DFT results

formula; space group; method; remark; energy of mixing ΔE_mix (reference states: Cs₂ThI₆ and Cs₂ThBr₆, both in space group P3̄m1) [meV/atom]
Cs₂ThI₂Br₄; #12; BLYP+SOC; doubtful: it includes the strain energy of another functional's geometry; -0.030